scalar-relativistic r2SCAN predicts that a neutral Rh atom interacting with a neutral Pb atom in vacuum (lowest electronic state found, interaction energy divided by the bare nuclear Coulomb repulsion) (remark: not checked against measurements; lacks spin-orbit coupling, which matters here) has a φ(r = 1.1 Å) of 0.00412, a φ(r = 1.2 Å) of 0.00293, a φ(r = 1.3 Å) of 0.00207, a φ(r = 1.4 Å) of 0.00144, a φ(r = 1.5 Å) of 0.000968 and a φ(r = 1.6 Å) of 0.000628. scalar-relativistic r2SCAN predicts that a neutral He atom interacting with a neutral Sc atom in vacuum (lowest electronic state found, interaction energy divided by the bare nuclear Coulomb repulsion) (remark: not checked against measurements) has a φ(r = 0.25 Å) of 0.289, a φ(r = 0.3 Å) of 0.238, a φ(r = 0.35 Å) of 0.194, a φ(r = 0.4 Å) of 0.159, a φ(r = 0.45 Å) of 0.131 and a φ(r = 0.5 Å) of 0.109. scalar-relativistic r2SCAN gives a neutral In atom interacting with a neutral Sb atom in vacuum (lowest electronic state found, interaction energy divided by the bare nuclear Coulomb repulsion) (remark: not checked against measurements) a φ(r = 2.4 Å) of -7.35e-05 and a φ(r = 2.6 Å) of -0.000111. scalar-relativistic r2SCAN gives a neutral Cl atom interacting with a neutral Cs atom in vacuum (lowest electronic state found, interaction energy divided by the bare nuclear Coulomb repulsion) (remark: not checked against measurements) a φ(r = 1.2 Å) of 0.00760, a φ(r = 1.3 Å) of 0.00563, a φ(r = 1.4 Å) of 0.00414, a φ(r = 1.5 Å) of 0.00304, a φ(r = 1.6 Å) of 0.00220 and a φ(r = 1.8 Å) of 0.00101. scalar-relativistic r2SCAN gives a neutral C atom interacting with a neutral Pb atom in vacuum (lowest electronic state found, interaction energy divided by the bare nuclear Coulomb repulsion) (remark: not checked against measurements; lacks spin-orbit coupling, which matters here) a φ(r = 0.8 Å) of 0.0179, a φ(r = 0.9 Å) of 0.0124, a φ(r = 1 Å) of 0.00855, a φ(r = 1.1 Å) of 0.00583, a φ(r = 1.2 Å) of 0.00386 and a φ(r = 1.3 Å) of 0.00243. scalar-relativistic r2SCAN gives a neutral S atom interacting with a neutral La atom in vacuum (lowest electronic state found, interaction energy divided by the bare nuclear Coulomb repulsion) (remark: not checked against measurements) a φ(r = 0.25 Å) of 0.177, a φ(r = 0.3 Å) of 0.140, a φ(r = 0.35 Å) of 0.110, a φ(r = 0.4 Å) of 0.0880, a φ(r = 0.45 Å) of 0.0718 and a φ(r = 0.5 Å) of 0.0596. scalar-relativistic r2SCAN predicts that a neutral Al atom interacting with a neutral Ag atom in vacuum (lowest electronic state found, interaction energy divided by the bare nuclear Coulomb repulsion) (remark: not checked against measurements) has a φ(r = 0.5 Å) of 0.0658, a φ(r = 0.6 Å) of 0.0450, a φ(r = 0.7 Å) of 0.0320, a φ(r = 0.8 Å) of 0.0232, a φ(r = 0.9 Å) of 0.0166 and a φ(r = 1 Å) of 0.0115. scalar-relativistic r2SCAN predicts that a neutral Be atom interacting with a neutral Tl atom in vacuum (lowest electronic state found, interaction energy divided by the bare nuclear Coulomb repulsion) (remark: not checked against measurements; lacks spin-orbit coupling, which matters here) has a φ(r = 2.2 Å) of -0.000222 and a φ(r = 2.4 Å) of -0.000374. scalar-relativistic r2SCAN gives a neutral Zn atom interacting with a neutral Xe atom in vacuum (lowest electronic state found, interaction energy divided by the bare nuclear Coulomb repulsion) (remark: not checked against measurements) a φ(r = 1.3 Å) of 0.00284, a φ(r = 1.4 Å) of 0.00210, a φ(r = 1.5 Å) of 0.00157, a φ(r = 1.6 Å) of 0.00118, a φ(r = 1.8 Å) of 0.000677 and a φ(r = 2 Å) of 0.000403. scalar-relativistic r2SCAN gives an isolated pair of neutral Li and Na atoms (lowest electronic state found, the interaction energy over the bare nuclei's repulsion) (remark: not checked against measurements) a φ(r = 1.2 Å) of 0.0146, a φ(r = 1.3 Å) of 0.0116, a φ(r = 1.4 Å) of 0.00937, a φ(r = 1.5 Å) of 0.00761, a φ(r = 1.6 Å) of 0.00612 and a φ(r = 1.8 Å) of 0.00356. scalar-relativistic r2SCAN gives a neutral Be atom interacting with a neutral Mg atom in vacuum (lowest electronic state found, interaction energy divided by the bare nuclear Coulomb repulsion) (remark: not checked against measurements) a φ(r = 0.6 Å) of 0.0881, a φ(r = 0.7 Å) of 0.0631, a φ(r = 0.8 Å) of 0.0469, a φ(r = 0.9 Å) of 0.0363, a φ(r = 1 Å) of 0.0292 and a φ(r = 1.1 Å) of 0.0241. scalar-relativistic r2SCAN predicts that an isolated pair of neutral F and As atoms (lowest electronic state found, the interaction energy over the bare nuclei's repulsion) (remark: not checked against measurements) has a φ(r = 1 Å) of 0.00877, a φ(r = 1.1 Å) of 0.00489, a φ(r = 1.2 Å) of 0.00233, a φ(r = 1.3 Å) of 0.000657, a φ(r = 1.4 Å) of -0.000414 and a φ(r = 1.5 Å) of -0.00109. scalar-relativistic r2SCAN gives a neutral Li atom interacting with a neutral Pb atom in vacuum (lowest electronic state found, interaction energy divided by the bare nuclear Coulomb repulsion) (remark: not checked against measurements) a φ(r = 0.125 Å) of 0.355, a φ(r = 0.15 Å) of 0.302, a φ(r = 0.2 Å) of 0.224, a φ(r = 0.25 Å) of 0.174, a φ(r = 0.3 Å) of 0.139 and a φ(r = 0.35 Å) of 0.111. scalar-relativistic r2SCAN predicts that a neutral Ti atom interacting with a neutral Cr atom in vacuum (lowest electronic state found, interaction energy divided by the bare nuclear Coulomb repulsion) (remark: not checked against measurements) has a φ(r = 0.2 Å) of 0.261, a φ(r = 0.25 Å) of 0.203, a φ(r = 0.3 Å) of 0.157, a φ(r = 0.35 Å) of 0.122, a φ(r = 0.4 Å) of 0.0974 and a φ(r = 0.45 Å) of 0.0794. scalar-relativistic r2SCAN gives an isolated pair of neutral Mn and Rh atoms (lowest electronic state found, the interaction energy over the bare nuclei's repulsion) (remark: not checked against measurements) a φ(r = 2 Å) of -0.000232. scalar-relativistic r2SCAN gives a neutral Ne atom interacting with a neutral Ir atom in vacuum (lowest electronic state found, interaction energy divided by the bare nuclear Coulomb repulsion) (remark: not checked against measurements; lacks spin-orbit coupling, which matters here) a φ(r = 2.6 Å) of 1.98e-05 and a φ(r = 2.8 Å) of 8.11e-06. scalar-relativistic r2SCAN predicts that a neutral B atom interacting with a neutral Te atom in vacuum (lowest electronic state found, interaction energy divided by the bare nuclear Coulomb repulsion) (remark: not checked against measurements) has a φ(r = 1 Å) of 0.0141, a φ(r = 1.1 Å) of 0.00994, a φ(r = 1.2 Å) of 0.00663, a φ(r = 1.3 Å) of 0.00400, a φ(r = 1.4 Å) of 0.00198 and a φ(r = 1.5 Å) of 0.000466. scalar-relativistic r2SCAN gives a neutral Ga atom interacting with a neutral Kr atom in vacuum (lowest electronic state found, interaction energy divided by the bare nuclear Coulomb repulsion) (remark: not checked against measurements) a φ(r = 0.25 Å) of 0.176, a φ(r = 0.3 Å) of 0.137, a φ(r = 0.35 Å) of 0.106, a φ(r = 0.4 Å) of 0.0848, a φ(r = 0.45 Å) of 0.0683 and a φ(r = 0.5 Å) of 0.0553. scalar-relativistic r2SCAN predicts that a neutral Ne atom interacting with a neutral Bi atom in vacuum (lowest electronic state found, interaction energy divided by the bare nuclear Coulomb repulsion) (remark: not checked against measurements) has a φ(r = 0.25 Å) of 0.167, a φ(r = 0.3 Å) of 0.129, a φ(r = 0.35 Å) of 0.102, a φ(r = 0.4 Å) of 0.0821, a φ(r = 0.45 Å) of 0.0665 and a φ(r = 0.5 Å) of 0.0541. scalar-relativistic r2SCAN gives a neutral Pd atom interacting with a neutral Re atom in vacuum (lowest electronic state found, interaction energy divided by the bare nuclear Coulomb repulsion) (remark: not checked against measurements; lacks spin-orbit coupling, which matters here) a φ(r = 1.8 Å) of 9.2e-05, a φ(r = 2 Å) of -4.68e-05 and a φ(r = 2.2 Å) of -0.000107. scalar-relativistic r2SCAN predicts that a neutral Li atom interacting with a neutral Re atom in vacuum (lowest electronic state found, interaction energy divided by the bare nuclear Coulomb repulsion) (remark: not checked against measurements; lacks spin-orbit coupling, which matters here) has a φ(r = 0.7 Å) of 0.0265, a φ(r = 0.8 Å) of 0.0184, a φ(r = 0.9 Å) of 0.0128, a φ(r = 1 Å) of 0.00885, a φ(r = 1.1 Å) of 0.00620 and a φ(r = 1.2 Å) of 0.00443.